{"compound": "TmScTeS2", "space_group": "C2/m", "method": "r2SCAN", "remark": "4f moments left out", "magnetic moment per atom [μB per atom]": 0.00}
{"compound": "B2 In1 Ti2", "space_group": "P-6m2", "method": "r2SCAN", "magnetic moment per atom [μB per atom]": 0.00}
{"compound": "B2 Ir1 Nb2", "space_group": "Cmmm", "method": "PBE", "magnetic moment per atom [μB per atom]": 0.00}
{"compound": "Fe(OH)3·H2O", "space_group": "Pc", "method": "r2SCAN+U+rVV10", "magnetic moment per atom [μB per atom]": 0.00}
{"compound": "AgGaCl4", "space_group": "P-42c", "method": "r2SCAN", "magnetic moment per atom [μB per atom]": 0.00}
{"compound": "Ga3 V13", "space_group": "Fm-3", "method": "PBE", "magnetic moment per atom [μB per atom]": 0.00}
{"compound": "Ca1 P4 Si2 Sr1", "space_group": "I-4", "method": "r2SCAN+rVV10", "magnetic moment per atom [μB per atom]": 0.00}
{"compound": "F5 Na1 Yb2", "space_group": "Pbam", "method": "r2SCAN", "magnetic moment per atom [μB per atom]": 0.00}
{"compound": "Mo1 Nb1 O8 V1", "space_group": "Cm", "method": "r2SCAN", "magnetic moment per atom [μB per atom]": 0.00}
{"compound": "Lu2 Mg1 O6 Zr1", "space_group": "Cmc21", "method": "HSE06", "magnetic moment per atom [μB per atom]": 0.00}
{"compound": "K1 Nb2 O6 Sr1", "space_group": "P4/mmm", "method": "r2SCAN", "magnetic moment per atom [μB per atom]": 0.00}
{"compound": "B1 Ba1 F7 Zn1", "space_group": "P21/m", "method": "r2SCAN+rVV10", "magnetic moment per atom [μB per atom]": 0.00}